Computed values

Bi on the Si site (Bi_Si) in SiSb4Te7 [P-3m1] (1 in every 4 substituted) was studied in r²SCAN+rVV10, where its lattice constant a equals 4.289 Å, its lattice constant c equals 23.91 Å, its mean distance from the doped site to its 6 nearest neighbours equals 3.104 Å and its change in volume per atom equals 1.064 %.

Mn substituting for Ni in wolframite-type NiMoO4 [P2/c] (1 in 4) was studied in r²SCAN (remark: not the ground state), where its lattice constant a equals 4.614 Å, its lattice constant b equals 5.677 Å, its lattice constant c equals 4.882 Å, its mean distance from the doped site to its 6 nearest neighbours equals 2.091 Å and its change in volume per atom equals 1.636 %.

Si substituting for As (site 1 of 2) in Ga4As3Sb [C2221] (1 in 12) was studied in r²SCAN, where its lattice constant a equals 11.54 Å, its lattice constant b equals 11.57 Å, its lattice constant c equals 5.777 Å, its mean distance from the doped site to its 4 nearest neighbours equals 2.402 Å and its change in volume per atom equals -0.365 %.

Within r²SCAN, Mg3Ag2Ga4Al2 [P-3m1] is found to have a lattice constant a of 4.378 Å and a lattice constant c of 12.44 Å.

Within HSE06, KLiCu2Br4 [I222] is found to have a lattice constant a of 6.824 Å, a lattice constant b of 8.049 Å, a lattice constant c of 8.582 Å, a density of 3.472 g/cm³, a mean distance to the nearest neighbour of 2.472 Å and a shortest distance between two atoms of 2.283 Å.

Within r²SCAN, Co on the Ti site (Co_Ti) (6-fold site) in titanium(II) oxide [P-62m] (1 in every 18 substituted) is found to have a lattice constant a of 4.991 Å, a lattice constant c of 2.865 Å, a mean distance from the doped site to its 6 nearest neighbours of 2.209 Å and a change in volume per atom of 0.498 %.

Within r²SCAN, Sn on the As site (Sn_As) in Y4AsSb3 [Cmmm] (1 in every 4 substituted) is found to have a lattice constant a of 8.679 Å, a lattice constant b of 12.29 Å, a lattice constant c of 4.343 Å, a mean distance from the doped site to its 6 nearest neighbours of 3.089 Å and a change in volume per atom of 1.223 %.

As on the Si site (As_Si) in Lu5Si3 [P6_3/mcm] (8.33% As doping) was studied in r²SCAN, where its lattice constant a equals 8.189 Å, its lattice constant c equals 6.114 Å, its mean distance from the doped site to its 11 nearest neighbours equals 3.117 Å and its change in volume per atom equals -0.204 %.